Task: estimate the PBEsol result for Au substituting for Zn in La2Pt3Zn2 (P21/m) (1 in 8).
Answer: density of states within about 0.4 eV of the Fermi energy 0.499 states/eV per atom

Task: estimate the LDA result for a neutral silicon-site vacancy (site 4 of 4) in Ni$_3$Si$_4$Ti (Pmc2$_1$, no. 26) (pure-element reservoirs, 32-atom supercell) (remark: doubtful: it includes the strain energy of another functional's geometry).
Answer: E$_{form}$ 2.22 eV

Q: What does PET-MAD-S 1.6 (machine-learned potential) give for HfNb2N (P4/nmm) (remark: without LO-TO splitting)?
A: The highest-frequency Γ mode without LO–TO splitting is 548 1/cm.

Task: estimate the r2SCAN result for Ga substituting for Cu (site 3 of 3) in Pt2Cu5Zn (Pbam) (1 in 20) (remark: doubtful: it includes the strain energy of another functional's geometry).
Answer: energy of substitution -0.78 eV